[TASK on r2SCAN geometries] MgZnO2 (Pmc21) with Nb on 6.25% of the Mg sites (1.3×10²¹ cm⁻³), ordered alloy, periodic array of neutral dopants, at the undoped r2SCAN lattice, no spin-orbit coupling (remark: not checked against measurements): mean energy of the minority-spin Nb d level in the conduction band (above the valence band edge) = 6.49 eV, bottom of the minority-spin Nb d level in the conduction band (above the valence band edge) = 6.14 eV, top of the minority-spin Nb d level in the conduction band (above the valence band edge) = 7.04 eV, filling of the minority-spin Nb d level in the conduction band = 0.0 %, share on Nb of the minority-spin Nb d level in the conduction band = 59 %